Simulation summary

We ran RPBE + transition-state theory with r2SCAN vibrations on a V_Si center in Ni2Si (Pnma, No. 62) (remark: the same calculation in r2SCAN missed its lab check on diffusion in compounds; a lower path may exist) and found that its log₁₀ of the defect's own diffusivity parallel to c (cm²/s, not multiplied by defect concentration) at 300 °C is -19.8.
We ran r2SCAN + transition-state theory with r2SCAN vibrations on a V_Zr center in ZrAl (Cmcm, No. 63) (remark: this method missed its lab check on diffusion in compounds; its lowest form is Al vacancy plus Al on Zr's site; uses lower magnetic states in which it wasn't relaxed) and found that its log₁₀ of the defect's own diffusivity parallel to c (cm²/s, not multiplied by defect concentration) at 300 °C is -17.1.
When substitutional La on the Al sublattice paired with a single Al vacancy in Al2La (Fd-3m, No. 227) is calculated with r2SCAN + transition-state theory with r2SCAN vibrations (remark: this method missed its lab check on diffusion in compounds), the log10 Dd (Dd in cm²/s, diffusivity of the defect itself, T = 300 °C) is -17.8.
When the Al adatom on Al-terminated D019 Al3Y(10-11) (lowest-energy termination, no surface reconstruction) is calculated with RPBE + transition-state theory with r2SCAN vibrations (remark: the same calculation in r2SCAN missed its lab check on pure metals' adatoms; this ideal face wouldn't be stable in equilibrium), the log10 D_defect (cm²/s) at 300 °C, ∥ [010] is -8.9.
We ran PBEsol + transition-state theory with r2SCAN vibrations on the Al adatom on Al/Ru-terminated Os2Al3-type Ru2Al3(110) (ideal cut) (remark: the same calculation in r2SCAN missed its lab check on pure metals' adatoms; this ideal face wouldn't be stable in equilibrium; uses lower magnetic states in which it wasn't relaxed) and found that its log10 D_defect (cm²/s) at 300 °C, ∥ [-110] is -11.6.
When an Al_i center in LiAl (Fd-3m, No. 227) is calculated with r2SCAN + transition-state theory with r2SCAN vibrations (remark: this method missed its lab check on diffusion in compounds; its lowest form is Al on Li's site plus Li interstitial), the log10 Dd (Dd in cm²/s, diffusivity of the defect itself, T = 300 °C) is -4.1.
When the Al adatom on Al-terminated D513 Ni2Al3(10-10) (lowest-energy termination, no surface reconstruction) is calculated with PBEsol + transition-state theory with r2SCAN vibrations (remark: the same calculation in r2SCAN missed its lab check on pure metals' adatoms), the log10 of the surface-defect hopping diffusivity in cm²/s at 300 °C, transverse to [010] is -7.1.
We ran r2SCAN + transition-state theory with r2SCAN vibrations on V_Rh at the Si-terminated (001) surface of MnP-type RhSi (lowest-energy termination, no surface reconstruction) (remark: this method missed its lab check on pure metals' adatoms; a lower path may exist; may depend on the cell's size; this ideal face wouldn't be stable in equilibrium) and found that its log10 D_defect (cm²/s) at 300 °C, ∥ [010] is -10.6.
We ran r2SCAN + transition-state theory with r2SCAN vibrations on Cu vacancy in Cu3Al (Pmmn) (with the a axis shorter than b) (remark: this method missed its lab check on diffusion in compounds) and found that its log10(D_defect,b / cm² s⁻¹) at 300 °C is -9.1.
We ran r2SCAN + transition-state theory with r2SCAN vibrations on Al-Zr divacancy in Al3Zr (Pm-3m) (remark: this method missed its lab check on diffusion in compounds; a lower path may exist) and found that its log10 Dd (Dd in cm²/s, diffusivity of the defect itself, T = 300 °C) is -22.6.
When a V_Re center in Al6Re (Cmcm, No. 63) is calculated with r2SCAN + transition-state theory with r2SCAN vibrations (remark: this method missed its lab check on diffusion in compounds; a lower path may exist; may not be converged with the cell's size), the log10(D_defect,b / cm² s⁻¹) at 300 °C is -37.2.
We ran RPBE + transition-state theory with r2SCAN vibrations on scandium–silicon divacancy in ScSi (Cmcm, No. 63) (remark: the same calculation in r2SCAN missed its lab check on diffusion in compounds) and found that its log₁₀ of the defect's own diffusivity parallel to c (cm²/s, not multiplied by defect concentration) at 300 °C is -12.9.
We ran r2SCAN + transition-state theory with r2SCAN vibrations on the Hf surface vacancy on FeB-structured HfSi(001) with mixed Hf–Si termination (lowest-energy termination, no surface reconstruction) (remark: this method missed its lab check on pure metals' adatoms; uses lower magnetic states in which it wasn't relaxed; this ideal face wouldn't be stable in equilibrium) and found that its log10 D_defect (cm²/s) at 300 °C, ∥ [010] is -18.5, its common logarithm of the surface mass-transport product δD (cm³/s) for diffusion along [010] in stoichiometric material at 100 °C is -44.7, its common logarithm of the surface mass-transport product δD (cm³/s) for diffusion along [010] in stoichiometric material at 300 °C is -32.3 and its common logarithm of the surface mass-transport product δD (cm³/s) for diffusion along [010] in stoichiometric material at 400 °C is -28.9.
When an Os_i center in Os2Al3 (I4/mmm, No. 139) is calculated with r2SCAN + transition-state theory with r2SCAN vibrations (remark: this method missed its lab check on diffusion in compounds; its lowest form is Os on Al's site plus Al interstitial; a lower path may exist; uses lower magnetic states in which it wasn't relaxed), the log₁₀ of the defect's own diffusivity parallel to c (cm²/s, not multiplied by defect concentration) at 300 °C is -9.3.
We ran RPBE + transition-state theory with r2SCAN vibrations on a surface Al vacancy on C2/m CuAl(001) with Al/Cu termination (β = 125° unit cell, ideal cut with the energetically most stable termination) (remark: the same calculation in r2SCAN missed its lab check on pure metals' adatoms; its lowest form is Cu vacancy plus Cu on Al's site) and found that its log10 D_defect (cm²/s) at 300 °C, ∥ [0-10] is -8.3, its common logarithm of the surface mass-transport product δD (cm³/s) for diffusion along [0-10] in stoichiometric material at 100 °C is -28.6, its common logarithm of the surface mass-transport product δD (cm³/s) for diffusion along [0-10] in stoichiometric material at 300 °C is -21.9 and its common logarithm of the surface mass-transport product δD (cm³/s) for diffusion along [0-10] in stoichiometric material at 400 °C is -20.0.
We ran PBEsol + transition-state theory with r2SCAN vibrations on an Al_i center in RuAl (Pm-3m, No. 221) (remark: the same calculation in r2SCAN missed its lab check on diffusion in compounds; its lowest form is Al on Ru's site plus Ru interstitial; a lower path may exist; uses lower magnetic states in which it wasn't relaxed) and found that its log10 Dd (Dd in cm²/s, diffusivity of the defect itself, T = 300 °C) is -4.9.
When a copper adatom on the (100) face of fcc copper (bulk-terminated surface) is calculated with PBEsol + transition-state theory with r2SCAN vibrations (remark: the same calculation in r2SCAN missed its lab check), the base-10 logarithm of the defect diffusion coefficient (cm²/s) at 300 °C is -7.7, the base-10 logarithm of the surface mass-transport diffusivity δD (cm³/s) at 100 °C is -27.6, the base-10 logarithm of the surface mass-transport diffusivity δD (cm³/s) at 300 °C is -21.3 and the base-10 logarithm of the surface mass-transport diffusivity δD (cm³/s) at 400 °C is -19.6.
When a Si_i center in Ta2Si (I4/mcm, No. 140) is calculated with RPBE + transition-state theory with r2SCAN vibrations (remark: the same calculation in r2SCAN missed its lab check on diffusion in compounds), the log₁₀ of the defect's own diffusivity parallel to c (cm²/s, not multiplied by defect concentration) at 300 °C is -10.0.
When the Al adatom on the Al/Ni-terminated (211) surface of CsCl-type NiAl (bulk-terminated surface) is calculated with PBEsol + transition-state theory with r2SCAN vibrations (remark: the same calculation in r2SCAN missed its lab check on pure metals' adatoms), the log10 of the surface-defect hopping diffusivity in cm²/s at 300 °C, transverse to [01-1] is -10.4, the base-10 logarithm of the surface mass-transport coefficient δD in cm³ s⁻¹ across [01-1] at 100 °C, stoichiometric material is -25.2, the base-10 logarithm of the surface mass-transport coefficient δD in cm³ s⁻¹ across [01-1] at 300 °C, stoichiometric material is -19.8 and the base-10 logarithm of the surface mass-transport coefficient δD in cm³ s⁻¹ across [01-1] at 400 °C, stoichiometric material is -18.3.
We ran RPBE + transition-state theory with r2SCAN vibrations on Al vacancy in AuAl (P21/m) (cell with β = 92°) (remark: the same calculation in r2SCAN missed its lab check on diffusion in compounds; the path runs obliquely to this direction) and found that its log D_defect (D in cm²/s, base 10) at 300 °C across (001) is -8.2.
When a V_Ru center in Ru (P63/mmc, No. 194) is calculated with r2SCAN + transition-state theory with r2SCAN vibrations (remark: this method missed its lab check on diffusion in compounds, but not in pure metals), the log₁₀ of the defect's own diffusivity parallel to c (cm²/s, not multiplied by defect concentration) at 300 °C is -21.8.
When the Si adatom on Lu-terminated CrB-type LuSi(010) (ideal cut, lowest-energy termination) is calculated with PBEsol + transition-state theory with r2SCAN vibrations (remark: the same calculation in r2SCAN missed its lab check on pure metals' adatoms; this ideal face wouldn't be stable in equilibrium), the log10 D_defect (cm²/s) at 300 °C, ∥ [001] is -12.1.
We ran r2SCAN + transition-state theory with r2SCAN vibrations on the Al vacancy on Al-terminated L12 Al3Sc(110) (lowest-energy termination, no surface reconstruction) (remark: this method missed its lab check on pure metals' adatoms) and found that its log10 D_defect (cm²/s) at 300 °C, ∥ [001] is -8.7, its common logarithm of the surface mass-transport product δD (cm³/s) for diffusion along [001] in stoichiometric material at 100 °C is -26.0, its common logarithm of the surface mass-transport product δD (cm³/s) for diffusion along [001] in stoichiometric material at 300 °C is -20.2 and its common logarithm of the surface mass-transport product δD (cm³/s) for diffusion along [001] in stoichiometric material at 400 °C is -18.6.
We ran PBEsol + transition-state theory with r2SCAN vibrations on the Al atom adsorbed on Al-terminated D022-Al3Ta(101) (lowest-energy termination, no surface reconstruction) (remark: the same calculation in r2SCAN missed its lab check on pure metals' adatoms; this ideal face wouldn't be stable in equilibrium) and found that its log10 D_defect (cm²/s) at 300 °C, ∥ [010] is -8.8.
We ran PBEsol + transition-state theory with r2SCAN vibrations on Rh-Al divacancy in RhAl (Pm-3m) (remark: the same calculation in r2SCAN missed its lab check on diffusion in compounds) and found that its log10 Dd (Dd in cm²/s, diffusivity of the defect itself, T = 300 °C) is -18.7.
We ran r2SCAN + transition-state theory with r2SCAN vibrations on the Al adatom on the Al-terminated (111) surface of CsCl-type OsAl (lowest-energy termination, no surface reconstruction) (remark: this method missed its lab check on pure metals' adatoms; this ideal face wouldn't be stable in equilibrium; uses lower magnetic states in which it wasn't relaxed) and found that its base-10 logarithm of the defect diffusion coefficient (cm²/s) at 300 °C is -10.6.
When a V_Ru center in Ru2Si (Pnma, No. 62) is calculated with RPBE + transition-state theory with r2SCAN vibrations (remark: the same calculation in r2SCAN missed its lab check on diffusion in compounds), the log10(D_defect,a / cm² s⁻¹) at 300 °C is -16.2.
We ran r2SCAN + transition-state theory with r2SCAN vibrations on the Ru vacancy on Ru/Si-terminated CsCl-type RuSi(211) (ideal cut) (remark: this method missed its lab check on pure metals' adatoms; may include the magnetism of the slab's underside; uses lower magnetic states in which it wasn't relaxed; this ideal face wouldn't be stable in equilibrium) and found that its log10 D_defect (cm²/s) at 300 °C, ∥ [01-1] is -20.5.
When the Si vacancy on Mo/Si-terminated A15 Mo3Si(100) (ideal cut, lowest-energy termination) is calculated with RPBE + transition-state theory with r2SCAN vibrations (remark: the same calculation in r2SCAN missed its lab check on pure metals' adatoms; a lower path may exist), the base-10 logarithm of the defect's surface diffusion coefficient in cm²/s along the slower of two perpendicular axes at 300 °C is -32.6, the log₁₀(δD_s in cm³/s) at 100 °C (slower of two orthogonal surface directions, stoichiometric crystal) is -94.0, the log₁₀(δD_s in cm³/s) at 300 °C (slower of two orthogonal surface directions, stoichiometric crystal) is -63.5 and the log₁₀(δD_s in cm³/s) at 400 °C (slower of two orthogonal surface directions, stoichiometric crystal) is -55.0.
When an aluminum adatom on the (331) face of fcc aluminum (bulk-terminated surface) is calculated with PBEsol + transition-state theory with r2SCAN vibrations (remark: the same calculation in r2SCAN missed its lab check), the log10 D_defect (cm²/s) at 300 °C, ∥ [-110] is -6.1, the common logarithm of the surface mass-transport product δD (cm³/s) for diffusion along [-110] at 100 °C is -19.4, the common logarithm of the surface mass-transport product δD (cm³/s) for diffusion along [-110] at 300 °C is -16.1 and the common logarithm of the surface mass-transport product δD (cm³/s) for diffusion along [-110] at 400 °C is -15.2.
We ran PBEsol + transition-state theory with r2SCAN vibrations on a Ti_i center in TiSi2 (Fddd, No. 70) (axes labelled so that c > b > a) (remark: the same calculation in r2SCAN missed its lab check on diffusion in compounds) and found that its log₁₀ of the defect's own diffusivity parallel to c (cm²/s, not multiplied by defect concentration) at 300 °C is -10.0.
When a V_Al center in Al3Ni (Pnma, No. 62) is calculated with PBEsol + transition-state theory with r2SCAN vibrations (remark: the same calculation in r2SCAN missed its lab check on diffusion in compounds), the log10(D_defect,b / cm² s⁻¹) at 300 °C is -7.0.